First-principles data

monoclinic ZrO2 (space group P21/c), Ca on Zr's site next to interstitial H, charge 0, spin 1/2, about C1 symmetry, nucleus: Zr with 7 O at 2.09 to 2.17 Å, 2.09 Å from the atom with the most spin / HSE06 (remark: this charge is never the stable one; the isotropic part lacks core polarization) / anisotropic component (A∥ − A$_{iso}$)/2 of the ⁹¹Zr hyperfine tensor: -0.72 MHz